Computed values

MACE-MPA-0 (machine-learned potential) run on rhombohedral Pb3GeO6 (space group R-3) finished: elastic modulus C44 = 38.71 GPa, Hill-averaged Poisson ratio = 0.324, polycrystalline longitudinal sound velocity = 4.334 km/s, transverse wave speed cT in a polycrystalline solid = 2.213 km/s, Debye temperature ΘD from the average sound velocity = 307.2 K